a-InGaZnO4 at a low density of 5.53 g/cm³, Zn atom (bonded to 4 O; 3.85 Å from the defect) at interstitial H (charge +1; as a hydroxyl; nearest metals In at 2.6 Å, In at 2.6 Å, Ga at 2.8 Å, Zn at 3.1 Å and In at 3.1 Å)
functional: LAK on r2SCAN geometries
remark: such values missed their lab check; a learned potential made the glass; includes a lasting rearrangement of the glass
quadrupole coupling C_Q of ⁶⁷Zn: -8.9 MHz